First-principles data

r2SCAN+rVV10//rev-vdW-DF2 predicts that the reaction MoOBr4* → MoOBr3* + Br* on Mo(111) (remark: the same calculation in rev-vdW-DF2 missed its lab check; no saddle, as the path falls straight to the products; a reactant or product has no intact minimum; further bonds break past the saddle) has an energy of the proposed path's top relative to the gas-phase reactant of -8.27 eV.
rev-vdW-DF2 predicts that the reaction RhCl(PF3)2* → RhCl(PF3)* + PF3* on Rh(111) precovered with 2.5 Cl per nm² (1.57 nm² cell) (remark: this method missed its lab check on clean surfaces' barriers; no saddle, as the path falls straight to the products) has an energy of the proposed path's top relative to the gas-phase reactant of -3.30 eV.
RPBE//rev-vdW-DF2 predicts that the Al(CH3)3* fragmentation step giving Al(CH3)2* + CH3* on an IrAl(110) slab with an Al/Ir mixed termination (remark: the path may not begin at the reactant's pose; no saddle was found on the path) has an energy of the proposed path's top relative to the gas-phase reactant of -0.77 eV.
RPBE//rev-vdW-DF2 predicts that O loss from adsorbed O3 to give O2* and O* on Ru(0001) after preadsorption of 1.9 C5H5 per nm² (slab cell with a surface area of 1.59 nm²) (remark: no saddle, as the path falls straight to the products; a reactant or product has no intact minimum) has an energy of the proposed path's top relative to the gas-phase reactant of -2.65 eV.
RPBE//rev-vdW-DF2 predicts that the reaction AlCpI2* → AlCpI* + I* on Al/Co-terminated CoAl(110) (remark: close to its periodic image, so may depend on the cell's size; the barrier may be far too high, as the path may not begin at the reactant's lowest pose; no saddle was found on the path) has an energy of the proposed path's top relative to the gas-phase reactant of -1.27 eV.
RPBE//rev-vdW-DF2 predicts that the breakup of surface-bound SiBrCl3 into an adsorbed SiBrCl2 fragment and one chlorine adatom on the scandium/silicon-terminated (010) face of ScSi (c the shortest axis, b the longest) (remark: it probably has a faster way to split; no saddle, as the path falls straight to the products; a reactant or product has no intact minimum) has an energy of the proposed path's top relative to the gas-phase reactant of 0.03 eV.
r2SCAN+rVV10//rev-vdW-DF2 gives the reaction Al(CH3CH(CH2)CH3)2(CH2CHCH2)* → Al(CH3CH(CH2)CH3)2* + CH2CHCH2* on Al/Rh-terminated RhAl(110) (remark: the same calculation in rev-vdW-DF2 missed its lab check; the barrier may be far too high, as the path may not begin at the reactant's lowest pose; the path may not begin at the reactant's pose; no saddle was found on the path) an energy of the proposed path's top relative to the gas-phase reactant of -2.58 eV.
rev-vdW-DF2 predicts that the reaction Cl2* → 2 Cl* on Si-terminated C49-TiSi2(021) (axes a < c < b) (remark: this method missed its lab check; no saddle, as the path falls straight to the products; a reactant or product has no intact minimum) has an energy of the proposed path's top relative to the gas-phase reactant of -0.96 eV.
RPBE//rev-vdW-DF2 gives SiH2Cl2* → SiHCl2* + H* on Ni(111) (remark: it probably has a faster way to split; no saddle, as the path falls straight to the products; a reactant or product has no intact minimum) an energy of the proposed path's top relative to the gas-phase reactant of -0.30 eV.
RPBE//rev-vdW-DF2 gives the reaction Al(CH3CH(CH3)O)(C2H5)2* → Al(CH3CH(CH3)O)(C2H5)* + C2H5* on Al-terminated Al3Ti(110) (remark: no saddle, as the path falls straight to the products; a reactant or product has no intact minimum) an energy of the proposed path's top relative to the gas-phase reactant of -0.42 eV.
rev-vdW-DF2 predicts that the reaction CH3I* → CH3* + I* on Hf/N-terminated HfN(100) (remark: this method missed its lab check; no saddle, as the path falls straight to the products; a reactant or product has no intact minimum) has an energy of the proposed path's top relative to the gas-phase reactant of -0.84 eV.
rev-vdW-DF2 gives SiBr4* → SiBr3* + Br* on W(110) (remark: this method missed its lab check; it probably has a faster way to split; no saddle, as the path falls straight to the products; a reactant or product has no intact minimum; further bonds break past the saddle) an energy of the proposed path's top relative to the gas-phase reactant of -3.51 eV.